According to LAK on r²SCAN geometries, an O atom (bonded to 4 Zn; 2.34 Å from the defect) at an O vacancy holding two H (charge +2; as one H on metal and a hydroxyl; the missing O was bonded to 1 In and 3 Zn; nearest metals In at 1.9 Å, Zn at 2.2 Å, Zn at 2.2 Å, Zn at 2.3 Å and In at 3.3 Å) in non-crystalline In-Zn oxide of metal composition In:Zn = 1:3 (remark: such values missed their lab check; a learned potential made the glass) has a ¹⁷O C_Q of -1.96 MHz. At the r2SCAN level, an O atom (bonded to 2 In, 1 Ga and 1 Zn at 1.93 to 2.36 Å) in amorphous InGaZnO_x (In/Ga/Zn molar ratio 1/4/1) (defect-free, quenched sample 3) (remark: such values missed their lab check; a learned potential made the glass) shows a ¹⁷O C_Q of 4.07 MHz and an EFG asymmetry parameter η of 0.40. At the HSE06 on r²SCAN geometries level, an O atom (neighbours Zn at 1.92 Å (which has 4 O), In at 2.16 Å (5 O), Zn at 2.29 Å (5 O), In at 2.30 Å (6 O); 3.09 Å from the defect) at an O vacancy holding one H (charge +1; as H on metal; the missing O was bonded to 1 In, 1 Ga and 2 Zn; nearest metals Ga at 1.8 Å, Zn at 2.2 Å, In at 2.5 Å, Zn at 2.9 Å and Ga at 3.2 Å) in amorphous In-Ga-Zn oxide (In:Ga:Zn = 1:1:2) (remark: such values missed their lab check; a learned potential made the glass) shows a ¹⁷O C_Q of -2.47 MHz and an EFG asymmetry parameter η of 0.69. At the LAK on r²SCAN geometries level, an O atom (bonded to 1 In and 2 Ga; 3.74 Å from the defect) at interstitial H (charge -1; as H on metal; nearest metals In at 1.7 Å, Ga at 1.8 Å, Ga at 2.5 Å, Zn at 3.1 Å and Ga at 3.4 Å) in amorphous InGaZnO_x (In/Ga/Zn molar ratio 1/2/1) (remark: such values missed their lab check; a learned potential made the glass; usually not the lowest form at this charge; includes a lasting rearrangement of the glass) shows a ¹⁷O C_Q of 3.67 MHz. According to LAK on r²SCAN geometries, an O atom (bonded to 4 In; 2.88 Å from the defect) at interstitial H (charge +1; as a hydroxyl; nearest metals Zn at 2.4 Å, Zn at 2.5 Å, Zn at 2.5 Å, In at 2.6 Å and Zn at 2.6 Å) in amorphous In-Zn oxide (In:Zn = 1:2) (remark: such values missed their lab check; a learned potential made the glass) has a ¹⁷O C_Q of 1.57 MHz. At the HSE06 on r²SCAN geometries level, an O atom (bonded to 1 Ga and 3 Zn at 1.86 to 2.05 Å) in non-crystalline Ga-Zn oxide of metal composition Ga:Zn = 1:2 (defect-free, quenched sample 6) (remark: such values missed their lab check; a learned potential made the glass) shows a ¹⁷O C_Q of -3.28 MHz. At the r2SCAN level, an O atom (bonded to 2 In and 2 Zn; 3.97 Å from the defect) at interstitial H (charge -1; as H on metal; nearest metals Zn at 2.0 Å, In at 2.0 Å, Zn at 2.0 Å, Zn at 2.3 Å and Zn at 3.1 Å) in non-crystalline In-Zn oxide of metal composition In:Zn = 2:1 (remark: such values missed their lab check; a learned potential made the glass; it may ionize in a larger cell; usually not the lowest form at this charge) shows a ¹⁷O C_Q of 2.73 MHz and an EFG asymmetry parameter η of 0.89. At the HSE06 on r²SCAN geometries level, an O atom (bonded to 3 In and 1 Zn; 3.52 Å from the defect) at an O vacancy (charge +2; the missing O was bonded to 2 In and 1 Zn; nearest metals Zn at 2.3 Å, In at 2.3 Å, In at 2.8 Å, In at 3.1 Å and In at 3.2 Å) in amorphous In-Ga-Zn oxide (In:Ga:Zn = 2:1:3) (remark: such values missed their lab check; a learned potential made the glass) shows a ¹⁷O C_Q of -3.34 MHz. According to r2SCAN, an O atom (bonded to 2 Ga and 1 Zn; 3.04 Å from the defect) at interstitial H (charge +1; as a hydroxyl; nearest metals Ga at 2.3 Å, Zn at 2.4 Å, Zn at 2.5 Å, Ga at 2.7 Å and Ga at 2.8 Å) in non-crystalline Ga-Zn oxide of metal composition Ga:Zn = 1:1 (remark: such values missed their lab check; a learned potential made the glass) has a ¹⁷O C_Q of 4.42 MHz and an EFG asymmetry parameter η of 0.65. According to r2SCAN, an O atom (bonded to 1 In and 2 Ga; 2.85 Å from the defect) at an O vacancy holding two H (charge +2; as one H on metal and a hydroxyl; the missing O was bonded to 2 In and 2 Ga; nearest metals Ga at 1.8 Å, In at 2.4 Å, Ga at 2.4 Å, In at 2.4 Å and Ga at 3.4 Å) in non-crystalline In-Ga oxide of metal composition In:Ga = 3:1 (remark: such values missed their lab check; a learned potential made the glass) has a ¹⁷O C_Q of 3.39 MHz and an EFG asymmetry parameter η of 0.35. According to r2SCAN, an O atom (bonded to 1 In and 2 Ga; 3.03 Å from the defect) at an O vacancy with one H 3.4 Å away (charge +1; as H on metal; the missing O was bonded to 1 In and 3 Ga; the metals nearest to the vacant site are Ga at 1.8 Å, Ga at 2.0 Å, Ga at 2.2 Å, In at 2.7 Å and Ga at 3.3 Å) in non-crystalline In-Ga oxide of metal composition In:Ga = 1:2 (remark: such values missed their lab check; a learned potential made the glass) has a ¹⁷O C_Q of 5.23 MHz and an EFG asymmetry parameter η of 0.28. According to r2SCAN, an O atom (bonded to 2 Ga and 1 Zn; 2.77 Å from the defect) at an O vacancy (charge 0; the missing O was bonded to 2 Ga and 2 Zn; nearest metals Ga at 1.6 Å, Ga at 1.8 Å, Zn at 2.5 Å, Zn at 2.6 Å and Zn at 2.8 Å) in non-crystalline Ga-Zn oxide of metal composition Ga:Zn = 2:1 (remark: such values missed their lab check; a learned potential made the glass) has a ¹⁷O C_Q of -3.86 MHz and an EFG asymmetry parameter η of 0.52. At the HSE06 on r²SCAN geometries level, an O atom (bonded to 4 In at 2.11 to 2.36 Å) in non-crystalline In-Zn oxide of metal composition In:Zn = 5:1 (defect-free, quenched sample 3) (remark: such values missed their lab check; a learned potential made the glass) shows a ¹⁷O C_Q of 2.15 MHz. According to LAK on r²SCAN geometries, an O atom (bonded to 3 Zn; 2.74 Å from the defect) at an O vacancy (charge 0; the missing O was bonded to 4 Zn; nearest metals Zn at 1.6 Å, Zn at 1.8 Å, Zn at 1.8 Å, Zn at 2.9 Å and Zn at 3.1 Å) in amorphous InGaZnO_x (In/Ga/Zn molar ratio 1/3/6) (remark: such values missed their lab check; a learned potential made the glass) has a ¹⁷O C_Q of 2.72 MHz. According to r2SCAN, an O atom (bonded to 2 In and 2 Ga at 1.91 to 2.32 Å) in non-crystalline In-Ga oxide of metal composition In:Ga = 1:1 (defect-free, quenched sample 8) (remark: such values missed their lab check; a learned potential made the glass) has a ¹⁷O C_Q of 3.17 MHz and an EFG asymmetry parameter η of 0.85. At the HSE06 on r²SCAN geometries level, an O atom (bonded to 2 In and 2 Ga; to 1 In and 2 Ga without the defect; 3.78 Å from the defect) at an O vacancy with one H 3.5 Å away (charge -1; as H on metal; the missing O was bonded to 1 Ga and 3 Zn; the metals nearest to the vacant site are Zn at 1.5 Å, Ga at 1.7 Å, Zn at 2.0 Å, In at 3.3 Å and Ga at 3.5 Å) in amorphous In-Ga-Zn oxide (In:Ga:Zn = 3:2:1) (remark: such values missed their lab check; a learned potential made the glass; metals trap two of the electrons, and in HSE06 such forms are almost never as stable as charge +1) shows a ¹⁷O C_Q of 3.55 MHz. According to HSE06 on r²SCAN geometries, an O atom (bonded to 1 In and 2 Ga; to 1 In and 3 Ga without the defect; 2.70 Å from the defect) at an O vacancy holding two H (charge 0; as two H on metals; the missing O was bonded to 3 Ga; nearest metals Ga at 2.0 Å, Ga at 2.1 Å, Ga at 2.5 Å, Ga at 3.4 Å and In at 3.5 Å) in non-crystalline In-Ga oxide of metal composition In:Ga = 1:5 (remark: such values missed their lab check; a learned potential made the glass) has a ¹⁷O C_Q of 6.25 MHz. At the r2SCAN level, an O atom (bonded to 3 Ga; 3.47 Å from the defect) at an O vacancy holding one H (charge +1; as H on metal; the missing O was bonded to 3 Ga; nearest metals Ga at 1.8 Å, Ga at 2.1 Å, Ga at 2.4 Å, Ga at 3.2 Å and Ga at 3.5 Å) in Ga2O3 with an amorphous structure (remark: such values missed their lab check; a learned potential made the glass) shows a ¹⁷O C_Q of 4.66 MHz and an EFG asymmetry parameter η of 0.42. According to HSE06 on r²SCAN geometries, an O atom (bonded to 2 In and 1 Ga; 3.98 Å from the defect) at interstitial H (charge -1; as H on metal; nearest metals In at 1.8 Å, In at 2.0 Å, In at 3.0 Å, In at 3.4 Å and Ga at 3.5 Å) in non-crystalline In-Ga oxide of metal composition In:Ga = 2:1 (remark: such values missed their lab check; a learned potential made the glass; usually not the lowest form at this charge; includes a lasting rearrangement of the glass) has a ¹⁷O C_Q of 6.04 MHz. According to r2SCAN, an O atom (bonded to 2 Ga and 1 Zn at 1.82 to 2.00 Å) (the lower in coupling of 2 such) in amorphous Ga-Zn oxide (Ga:Zn = 5:1) (defect-free, quenched sample 8) (remark: such values missed their lab check; a learned potential made the glass) has a ¹⁷O C_Q of 5.30 MHz and an EFG asymmetry parameter η of 0.54. At the r2SCAN level, an O atom (bonded to 2 In and 1 Ga; 3.84 Å from the defect) at interstitial H (charge +1; as a hydroxyl; nearest metals Ga at 2.5 Å, In at 2.7 Å, In at 2.9 Å, Zn at 3.1 Å and Ga at 3.1 Å) in amorphous InGaZnO_x (In/Ga/Zn molar ratio 2/3/1) (remark: such values missed their lab check; a learned potential made the glass) shows a ¹⁷O C_Q of 5.06 MHz and an EFG asymmetry parameter η of 0.22. According to r2SCAN, an O atom (bonded to 3 In at 2.10 to 2.18 Å) in amorphous InGaZnO_x (In/Ga/Zn molar ratio 10/1/1) (defect-free, quenched sample 6) (remark: such values missed their lab check; a learned potential made the glass) has a ¹⁷O C_Q of 2.42 MHz and an EFG asymmetry parameter η of 0.18. According to HSE06 on r²SCAN geometries, an O atom (bonded to 2 In, 1 Ga and 1 Zn at 1.95 to 2.27 Å) in amorphous In-Ga-Zn oxide (In:Ga:Zn = 5:1:6) (defect-free, quenched sample 6) (remark: such values missed their lab check; a learned potential made the glass; the sign means little, as η is near 1) has a ¹⁷O C_Q of 2.30 MHz. At the LAK on r²SCAN geometries level, an O atom (bonded to 4 Zn; 3.04 Å from the defect) at interstitial H (charge -1; as H on metal; nearest metals Zn at 1.6 Å, Zn at 1.7 Å, Zn at 2.4 Å, Zn at 2.4 Å and Zn at 3.0 Å) in non-crystalline Ga-Zn oxide of metal composition Ga:Zn = 1:5 (remark: such values missed their lab check; a learned potential made the glass; usually not the lowest form at this charge) shows a ¹⁷O C_Q of -2.98 MHz.